First-principles data

Zr2AlC MAX phase (P6_3/mmc), Zr_Al^0 center, periodic cell with 32 atoms
functional: GGA-PBEsol
mean density of states in a window of roughly ±0.4 eV centred on EF: 0.482 states/eV per atom

TiNbRu2 (Fm-3m), Ti_Ru^0 center, periodic cell with 32 atoms
functional: r²SCAN
mean density of states in a window of roughly ±0.4 eV centred on EF: 0.639 states/eV per atom

Ta3TiC4 (Pm-3m), P_C center (next to 6 Ta), on 1 of 16 sublattice sites
functional: r²SCAN
mean density of states in a window of roughly ±0.4 eV centred on EF: 0.298 states/eV per atom

MoCrC2 (P63/mmc), V substituting for Mo, 1 in 8
functional: GGA-PBEsol
mean density of states in a window of roughly ±0.4 eV centred on EF: 0.407 states/eV per atom

BaGa5 (P6/mmm)
functional: GGA-PBEsol
remark: doubtful
mean density of states in a window of roughly ±0.4 eV centred on EF: 0.442 states/eV per atom

Ga2PSb (P3m1)
functional: BLYP
mean density of states in a window of roughly ±0.4 eV centred on EF: 0.061 states/eV per atom

Heusler MnNi2Sb (Fm-3m), Pd substituting for Ni, 1 in 16
functional: GGA-PBEsol
mean density of states in a window of roughly ±0.4 eV centred on EF: 0.569 states/eV per atom
DOS spin polarization near EF: -12.37 %
total magnetic moment per cell: 31.03 μ_B
maximum local spin moment: 3.518 μ_B

PtPdSi2 (P2_1/m), Cd_Pd center, biaxially strained by -3% in the ordered crystal's own (010) plane, 1 out of 8
functional: r²SCAN
mean density of states in a window of roughly ±0.4 eV centred on EF: 0.239 states/eV per atom

Zr4TiN5 (R-3m)
functional: r²SCAN
mean density of states in a window of roughly ±0.4 eV centred on EF: 0.345 states/eV per atom

C2As2Te (P-3m1)
functional: DFT-LDA
mean density of states in a window of roughly ±0.4 eV centred on EF: 0.236 states/eV per atom

Hf2TiVO8 (P-1)
functional: AM05
remark: doubtful
mean density of states in a window of roughly ±0.4 eV centred on EF: 0.280 states/eV per atom
DOS spin polarization near EF: 94.88 %

MoNiP (P-62m), As_P center (3-fold site), 16.7% As doping
functional: r²SCAN
mean density of states in a window of roughly ±0.4 eV centred on EF: 0.632 states/eV per atom